DFT results

HSE06 hybrid DFT run on InGaO3 (R-3c), random solid solution finished: calculated E_g = 3.29 eV [experiment: undoped InGaO3 (β-Ga2O3 type, C2/m): band gap = 3.3 eV (approximate)]
r2SCAN+U run on Cu3Fe4V6O24 (P1) finished: energy above the hull (EAH) = 0.0 meV atom⁻¹, theoretical density = 3.99 g/cm³ [experiment: Cu3Fe4V6O24 (lyonsite, Pnma): density = 4.215 g/cm³ (single crystal, calculated from X-ray cell)]
r2SCAN+rVV10 run on sulvanite-type Cu3VTe4, neutral Vac_{Cu} center, Cu-rich limit finished: defect formation energy = 0.81 eV
HSE06 hybrid DFT run on AlN, (Ge_{Al} + O_{N}) complex finished: total magnetisation (charge state +2) = 0 μB, total magnetisation (charge state 0) = 0 μB, total magnetisation (charge state -2) = 0 μB
r2SCAN+rVV10 with HSE06 band edges run on B1 PbS, Cl_{S} center (remark: further charges may be stable) finished: charge-state transition level (+/0) referenced to the VBM = 0.80 eV, charge-state transition level (+/0) under the CBM = 0.00 eV
r2SCAN meta-GGA run on EuAuIn2 (Cmcm), (001) surface, ending in In over EuAu finished: E_surf = 0.93 J/m^2
r2SCAN+rVV10 run on ZnSiSb2 (I-42d), (110) surface, ending in ZnSiSb2 over ZnSiSb2 finished: outward shift δz of outer Zn atoms with respect to mid-slab = -0.49 Å, outward shift δz of outer Si atoms with respect to mid-slab = -0.52 Å
r2SCAN meta-GGA run on (LuxIn1−x)2Si2O7 (x = 0.9) (C2/m), random solid solution finished: mean atomic volume = 12.5 Å³ per atom